First-principles data

With HSE06 hybrid DFT, we obtain for FeInF₃ (Pm3̄m) a largest atomic spin magnetic moment of 3.637 μB.
Calculations on a Nb-on-Ag substitution in AlAgO₂ (P6₃/mmc) (1 in 8) with r2SCAN meta-GGA (remark: doubtful) yield a largest atomic spin magnetic moment of 0.811 μB.
Calculations on KFeAgF6 (C2) with DFT (PBEsol) yield a largest atomic spin magnetic moment of 3.511 μB.
Calculations on VNaCs₂F₆ (R3̄m) with r2SCAN meta-GGA yield a largest atomic spin magnetic moment of 1.677 μB.
Calculations on the (11-20) surface of Fe2CoNi (R3m) (7.4 Å film) with DFT-LDA yield a largest atomic spin magnetic moment of 3.038 μB.
Calculations on Nb substituting for Mg in Mg2PN3 (Cmc21) (1 in 12) with HSE06 hybrid DFT (remark: doubtful: two programs disagree under PBEsol) yield a largest atomic spin magnetic moment of 1.445 μB.
Calculations on a N-on-O substitution in powellite (MoCaO₄) (12.5% N) with DFT (PBEsol) (remark: doubtful: two programs disagree under PBEsol) yield a largest atomic spin magnetic moment of 0.463 μB.
Calculations on the (110) surface of Ag2Cu3F8 (C2/m) (15.3 Å film) with DFT (PBEsol) yield a largest atomic spin magnetic moment of 0.711 μB.
With r²SCAN+rVV10, we obtain for ScNiF5 (C2/c) (remark: not the ground state) a largest atomic spin magnetic moment of 1.763 μB.
Calculations on a (100)-oriented surface of MnInF₃ (Ama2) (4.1 Å film) with r²SCAN+rVV10 (remark: not the ground state) yield a largest atomic spin magnetic moment of 4.184 μB.
With r2SCAN meta-GGA, we obtain for a neutral interstitial H atom in NiLaO₆At (P312) (27-atom cell) (remark: doubtful) a largest atomic spin magnetic moment of 0.624 μB.
Calculations on NpSeO₅ (P2₁/m) with HISS yield a largest atomic spin magnetic moment of 0.834 μB.
With SCAN+rVV10, we obtain for a (101)-oriented surface of AgAu₄Mn (P4/mmm) (9.4 Å film) (remark: not the ground state) a largest atomic spin magnetic moment of 4.271 μB.
Calculations on VSe (Cmcm) with mBJ yield a largest atomic spin magnetic moment of 2.432 μB.
With r²SCAN+rVV10, we obtain for a Mn-on-Fe substitution in FeYC (P4₂/mmc) (1 in 8) a largest atomic spin magnetic moment of 2.934 μB.
Calculations on the (10-10) surface of K2MnGeF6 (R-3) (3.5 Å film) with HSE06 hybrid DFT yield a largest atomic spin magnetic moment of 4.094 μB.